Calculated properties

AgAlTeSe [#24], F$_{\mathrm{Te}}$ by r2SCAN+rVV10 with HSE06 band edges => transition level above valence band (+1/-1) 1.30 eV, transition level below conduction band (+1/-1) 0.76 eV
CaYCuTeSe$_{2}$ [#63], V$_{\mathrm{Se}}$ by r2SCAN+rVV10 with HSE06 band edges (remark: further charges may be stable) => zero phonon line (electron capture at charge +1) 0.91 eV, relaxation energy (electron capture at charge +1) 0.65 eV, mean phonon energy (electron capture at charge +1) 15 meV, lower bound on the Huang Rhys factor (electron capture at charge +1) 44.4, classical barrier to nonradiative capture (electron capture at charge +1) 0.03 eV
Sr$_{2}$Cu$_{3}$O$_{4}$Br$_{2}$ [#139], (001) face, terminated by a half layer of Br, with Sr beneath by DFT (r2SCAN) => calculated gap at face 0.00 eV
Cu2HgSnTe2Se2 [C2], (110) slab, outermost layer a half-occupied layer of Hg, subsurface Te and, on the other side, outermost layer a half-occupied layer of Hg, subsurface Se by r2SCAN+rVV10 => mean surface energy 0.49 J/m², mean tensile surface stress averaged over directions 0.0 N/m